Calculated properties

TiPtGe2 (Pmn21) by GGA-PBEsol => atomic volume 16 Å3/atom
YSc2N3, thin film exposing the (110) face, about 9 Å thick ({100} on the underlying cubic axes), with Al for the outermost Y by GGA-PBEsol => mean nearest-neighbour (NN) spacing 2.113 Å, distance between the outermost atomic planes 6.776 Å, minimum distance d_min from a substitution site to any atom in the rest of the slab 1.957 Å